DFT results

Q: What does DFT-r2SCAN give for orthorhombic WB (tungsten monoboride) (Pnma, #62)?
A: The density is 15.58 g/cm³, the energy above competing phases is 33 meV/atom, the cohesive energy is 7.42 eV/atom and the states at Fermi level is 0.41 per eV per atom.
As measured, WB (tetragonal, I41/amd) has a density of 16 g/cm³ (X-ray density) and a cohesive energy of 7.73 eV per atom (atomization energy from thermochemical data at 298 K).

Task: estimate the r2SCANh result for triclinic Mg11GaSe4S8 (P1, #1).
Answer: formation energy -1.5 eV/atom

Task: estimate the r2SCAN+rVV10 result for monoclinic PdIn2O4 (P21/c, #14).
Answer: formation energy -1.5 eV/atom

Q: What does DFT-HSE06 give for In4SiTe3Se (Pa-3)?
A: The computed band gap is 1.6 eV.

Q: What does DFT-r2SCAN give for orthorhombic Ba3SnGe3Se (Fmm2, #42)?
A: The net magnetic moment is 0.0 μB/atom.

Q: What does DFT-r2SCAN give for a neutral N vacancy defect in orthorhombic Pa3ZrN4 (Cmmm, #65)?
A: The change of the net moment by a vacancy is 0.00 μB.

Task: estimate the r2SCAN+rVV10 result for the trigonal Sc2Si9C9O4(0001) surface (P3m1, #156).
Answer: semilocal ionisation energy 6.34 eV and semilocal electron affinity 5.37 eV

Task: estimate the HSE06 with spin-orbit coupling where it matters, at 300 K result for tetragonal Sr2GeO4 (strontium orthogermanate) (I4/mmm, #139) (carriers: electrons).
Answer: density-of-states mass of the electrons in HSE06 0.40 mₑ